Compound & Case & Functional & Remark & ΔE$_r$ (each adsorbed species calculated separately) [eV] \\
\hline
conversion of adsorbed HCHO to adsorbed CH$_2$ plus adsorbed oxygen on Rh(111) covered beforehand by 1.3 hfac per nm² & 1.57 nm² cell, hfac: hexafluoroacetylacetonate & rev-vdW-DF2 & not checked against measurements & -0.22 \\
HCOOH* → COOH* + H* step on ruthenium(10$\bar{1}$5) carrying 1.2 preadsorbed 1,3-cyclohexadiene (chd) molecules per nm² & 1.69 nm² cell, chd: 1,3-cyclohexadiene & r²SCAN+rVV10//rev-vdW-DF2 & not checked against measurements & -0.71 \\
*Hf(NH)I$_3$ → *HfNI$_3$ + *H on the Hf/N-terminated HfN(100) facet & - & optB88-vdW//rev-vdW-DF2 & this method puts whole depositions too far uphill & 0.22 \\
the reaction C6H6* → cyclo[CCHCHCHCHCH]* + H* on Ir(100) & - & r²SCAN+rVV10//rev-vdW-DF2 & not checked against measurements & 0.60 \\